First-principles data

PBE run on PtNi5Al2 (R-3m) finished: volume = 12.1 Å³/atom